Calculated properties

stishovite (SiO2) [P4_2/mnm, tetragonal], v(O) (q = 0) defect, O-rich limit, 24-atom supercell by SevenNet-l3i5 (machine-learned potential) => formation enthalpy 6.30 eV
trigonal TaSnS4 (tantalum tin sulfide) [P-3m1, trigonal], Sn(S) (q = 0) defect (next to 3 Ta), 24 atoms per supercell, pure elements as reference by r2SCAN+D3(BJ) => formation enthalpy 3.03 eV
hexagonal NbW3Se8 (niobium tungsten selenide) [P-6m2, hexagonal], v(W) (q = 0) defect (site 2 of 2), 36 atoms per supercell, pure elements as reference by DFT (LDA) (remark: doubtful: it includes the strain energy of another functional's geometry) => formation enthalpy 5.13 eV
tetragonal Ru-Co-Al compound RuCoAl2 [P4/mmm, tetragonal], Al(Co) (q = 0) defect, 32 atoms per supercell, pure elements as reference by DFT (PBEsol) => formation enthalpy 1.03 eV
trigonal Cs2NbF6 (cesium niobium fluoride) [P-3m1, trigonal], Cs(i) (q = 0) defect, 27 atoms per supercell, pure elements as reference by LAK (remark: doubtful: it includes the strain energy of another functional's geometry) => formation enthalpy 0.93 eV
CdZn5S4Se2 [P3m1], neutral Cd-on-S antisite (site 4 of 4), 36-atom cell, from the pure elements by DFT (PBE) => formation enthalpy 4.42 eV
hexagonal HfN (hafnium nitride) [P6_3/mmc, hexagonal], v(Hf) (q = 0) defect, Hf-rich limit, 36-atom supercell by DFT (PBEsol) => formation enthalpy 4.01 eV
monoclinic Hf2ZrGeO8 [P2/m, monoclinic], Li(i) (q = 0) defect, 24 atoms per supercell, pure elements as reference by DFT (r2SCAN) => formation enthalpy -0.39 eV
tetragonal W-Mo compound W4Mo3 [I4/mmm, tetragonal], v(W) (q = 0) defect (next to 8 Mo), W-rich limit, 35-atom supercell by DFT (PBEsol) (remark: doubtful) => formation enthalpy 3.14 eV
orthorhombic GeSi2N4 [Imma, orthorhombic], v(N) (q = 0) defect (next to 1 Ge and 3 Si), 28 atoms per supercell, pure elements as reference by DFT (PBEsol) => formation enthalpy 4.35 eV
beta-Si3N4, v(Si) (q = 0) defect, Si-rich limit, 28-atom supercell by DFT (PBEsol) (remark: doubtful: it includes the strain energy of another functional's geometry) => formation enthalpy 11.82 eV
trigonal TiNb2MoN4 (titanium niobium molybdenum nitride) [P3m1, trigonal], Mo(Nb) (q = 0) defect (site 2 of 2), 32 atoms per supercell, pure elements as reference by DFT (r2SCAN) => formation enthalpy 1.16 eV
orthorhombic Cu-Al-Sn compound Cu6AlSn [Pmm2, orthorhombic], v(Cu) (q = 0) defect (site 2 of 4), 32 atoms per supercell, pure elements as reference by PET-OMAD-S (machine-learned potential) => formation enthalpy 0.66 eV
orthorhombic Al2O3 (aluminum oxide) [Pbcn, orthorhombic], Li(i) (q = 0) defect, O-rich limit, 40-atom supercell by SevenNet-0 (machine-learned potential) => formation enthalpy 3.01 eV
cubic In4Sb3P [P-43m, cubic], v(In) (q = 0) defect, 32 atoms per supercell, pure elements as reference by DFT (r2SCAN) (remark: doubtful) => formation enthalpy 2.51 eV
BiSbSe3, neutral Bi vacancy in a sheet, 20-atom cell, from the pure elements by DFT (PBE) => formation enthalpy 2.89 eV
rhombohedral HfTi3N4 (hafnium titanium nitride) [R-3m, rhombohedral], v(Ti) (q = 0) defect (site 1 of 2), 32 atoms per supercell, pure elements as reference by DFT (PBEsol) => formation enthalpy 3.65 eV
orthorhombic Si4C3Ge [Amm2, orthorhombic], Cu(i) (q = 0) defect, 32 atoms per supercell, pure elements as reference by SCAN (remark: doubtful: it includes the strain energy of another functional's geometry) => formation enthalpy 2.71 eV
TiGaAl [I41md], neutral Ti vacancy (next to 6 Al, 4 Ga and 2 Ti), 24-atom cell, from the pure elements by optB88-vdW (remark: doubtful: it includes the strain energy of another functional's geometry) => formation enthalpy 1.62 eV
monoclinic Co2Ni2SiGe [Pm, monoclinic], v(Ni) (q = 0) defect (next to 5 Co, 3 Ge, 3 Ni and 2 Si), 24 atoms per supercell, pure elements as reference by MACE-MPA-0 (machine-learned potential) => formation enthalpy 1.23 eV
orthorhombic SnSiO4 [Cmmm, orthorhombic], v(Sn) (q = 0) defect, -1.5% biaxial strain in the (010) plane ({110} in the parent tetragonal cell), 24-atom supercell, referenced to the pure elements by DFT (PBEsol) (remark: doubtful) => formation enthalpy 9.24 eV
rhombohedral Ga2AlInO6 (gallium aluminum indium oxide) [R3, rhombohedral], Al(In) (q = 0) defect, 40 atoms per supercell, pure elements as reference by WC (remark: doubtful: it includes the strain energy of another functional's geometry) => formation enthalpy -3.63 eV
β-MgCl2 [P-3m1, trigonal], v(Cl) (q = 0) defect, Mg-rich limit, 27-atom supercell by MACE-MPA-0+D3(BJ) (machine-learned potential) => formation enthalpy 0.38 eV
trigonal Cd2SeTe [P3m1, trigonal], v(Te) (q = 0) defect, 36 atoms per supercell, pure elements as reference by DFT (LDA) => formation enthalpy 2.07 eV